Calculated properties

[DFT-r2SCAN] HfFeCoB2 in I-4m2: resistivity times mean free path along worst axis = 12.4 ×10⁻¹⁶ Ω m², spin polarisation of current = 31 %
[DFT-r2SCAN] ZnIn3 in P4/mmm: resistivity times mean free path along worst axis = 8.73 ×10⁻¹⁶ Ω m²